Task: estimate the r2SCAN meta-GGA result for SrPdAgGa<sub>2</sub> (P4/nmm, tetragonal).
Answer: quadrupole coupling size (Pd) 98.4 MHz, highest NQR line (Pd) 29.5 MHz, field gradient Vzz (Ag) -1.94 ×10²¹ V/m² and field gradient's asymmetry (Ag) 0.00